Computed values

At the DFT-PBEsol level, tetragonal Ga₄GeSb₂Se in I4̄2m, #121 (temperature: 300) shows a 4ph share of the total scattering rate of heat-carrying phonons in a PBEsol phonon BTE calculation at 300 K of 12.8 % and a phonon mean free path at 50% cumulative lattice thermal conductivity at 300 K (BTE, PBEsol) of 107.7 nm.
According to DFT-PBEsol, cubic Al₅O₁₂Sc₃ in Ia3̄d, #230 (temperature: 300, grain: 20) has a 4ph share of the total scattering rate of heat-carrying phonons in a PBEsol phonon BTE calculation at 300 K of 5.9 %.
At the DFT-PBEsol level, double perovskite Ba2MnWO6 in Fm-3m (temperature: 300) shows a 4ph share of the total scattering rate of heat-carrying phonons in a PBEsol phonon BTE calculation at 300 K of 21.2 % and a phonon mean free path at 50% cumulative lattice thermal conductivity at 300 K (BTE, PBEsol) of 3.4 nm.
At the DFT-PBEsol level, monoclinic CdCu₂S₃SeSn in Cm, #8 (temperature: 300) shows a 4ph share of the total scattering rate of heat-carrying phonons in a PBEsol phonon BTE calculation at 300 K of 19.1 % and a phonon mean free path at 50% cumulative lattice thermal conductivity at 300 K (BTE, PBEsol) of 191.9 nm.
At the DFT-PBEsol level, Sr3Sc2Ge3O12 in Ia-3d (temperature: 300, grain: 20) shows a 4ph share of the total scattering rate of heat-carrying phonons in a PBEsol phonon BTE calculation at 300 K of 4.0 %.
According to DFT-PBEsol, cubic Cu₃O₁₂Sn₄Sr in Im3̄, #204 (temperature: 300) has a 4ph share of the total scattering rate of heat-carrying phonons in a PBEsol phonon BTE calculation at 300 K of 6.8 % and a phonon mean free path at 50% cumulative lattice thermal conductivity at 300 K (BTE, PBEsol) of 73.3 nm.
According to DFT-PBEsol, orthorhombic BaHo₂NiO₅ in Immm, #71 (temperature: 300) has a 4ph share of the total scattering rate of heat-carrying phonons in a PBEsol phonon BTE calculation at 300 K of 12.9 % and a phonon mean free path at 50% cumulative lattice thermal conductivity at 300 K (BTE, PBEsol) of 7.4 nm.
At the DFT-PBEsol level, Cu2HgSnTeS3 in Cm (temperature: 300) shows a 4ph share of the total scattering rate of heat-carrying phonons in a PBEsol phonon BTE calculation at 300 K of 24.9 % and a phonon mean free path at 50% cumulative lattice thermal conductivity at 300 K (BTE, PBEsol) of 61.0 nm.
According to DFT-PBEsol, orthorhombic AgInSeTe in I2₁2₁2₁, #24 (temperature: 300) has a 4ph share of the total scattering rate of heat-carrying phonons in a PBEsol phonon BTE calculation at 300 K of 31.5 % and a phonon mean free path at 50% cumulative lattice thermal conductivity at 300 K (BTE, PBEsol) of 66.0 nm.
At the DFT-PBEsol level, monoclinic Gd₃O₃Sb in C2/m, #12 (temperature: 300) shows a 4ph share of the total scattering rate of heat-carrying phonons in a PBEsol phonon BTE calculation at 300 K of 8.9 % and a phonon mean free path at 50% cumulative lattice thermal conductivity at 300 K (BTE, PBEsol) of 27.1 nm.
At the DFT-PBEsol level, Hg3CdTe4 in P-43m (temperature: 300) shows a 4ph share of the total scattering rate of heat-carrying phonons in a PBEsol phonon BTE calculation at 300 K of 47.8 % and a phonon mean free path at 50% cumulative lattice thermal conductivity at 300 K (BTE, PBEsol) of 47.4 nm.
According to DFT-PBEsol, orthorhombic MoO₃Y in Pnma, #62 (temperature: 300) has a 4ph share of the total scattering rate of heat-carrying phonons in a PBEsol phonon BTE calculation at 300 K of 16.5 % and a phonon mean free path at 50% cumulative lattice thermal conductivity at 300 K (BTE, PBEsol) of 8.5 nm.
At the DFT-PBEsol level, BiTiRuO6 in P312 (temperature: 300) shows a 4ph share of the total scattering rate of heat-carrying phonons in a PBEsol phonon BTE calculation at 300 K of 11.8 % and a phonon mean free path at 50% cumulative lattice thermal conductivity at 300 K (BTE, PBEsol) of 21.1 nm.